Calculated properties

Nb8WMo7O32 (space group Fmm2) by r2SCAN+U → heat of formation -2.56 eV/atom
Ba15TmHf16O48 (space group Cm) by r2SCAN0 (remark: 4f levels left out) → calculated bandgap energy 0.00 eV